Computed values

Compound  System  Theory  Remark  Result
clean Si(100) (p(2×2), buckled dimers)  one impact of a neutral 5 eV H atom, incident along the normal, on a line that passes 1.79 Å from Si at the top and 0.84 Å from Si 1.4 Å below the top, slab at 0 K, depths below the host's highest atom, negative above it  r2SCAN molecular dynamics  one trajectory, not a mean  projectile–nearest-atom separation at 0.3 fs 3.08 angstrom; projectile–nearest-atom separation at 2.3 fs 2.59 angstrom; projectile–nearest-atom separation at 4.2 fs 2.15 angstrom; projectile–nearest-atom separation at 6.1 fs 1.77 angstrom; projectile–nearest-atom separation at 7.9 fs 1.49 angstrom; projectile–nearest-atom separation at 9.8 fs 1.30 angstrom
bare monoclinic HfO2(-111) slab  one impact of a neutral 15 eV Ar atom, incident along the normal, on a line that passes 0.80 Å from O 1.2 Å below the top and 1.59 Å from Hf 1.2 Å below the top, slab at 0 K, depths below the host's highest atom, negative above it  r2SCAN molecular dynamics  one trajectory, not a mean  projectile–nearest-atom separation at 53.2 fs 2.18 angstrom; projectile–nearest-atom separation at 75.5 fs 2.28 angstrom; projectile–nearest-atom separation at 114.5 fs 3.05 angstrom; projectile–nearest-atom separation at 132.5 fs 3.23 angstrom; projectile–nearest-atom separation at 150.5 fs 3.71 angstrom; projectile–nearest-atom separation at 186 fs 4.14 angstrom